DFT results

## Ta substituting for Ru at the Σ3 (111)[1-10] symmetric tilt grain boundary in RuAl with the CsCl structure, Ru substitutional site, 1.2 Å off the boundary plane, 1 solute/0.62 nm²
r2SCAN results
remark: not checked against measurements
energy of the segregated solute minus that of the solute on a substitutional site in bulk RuAl: -0.45 eV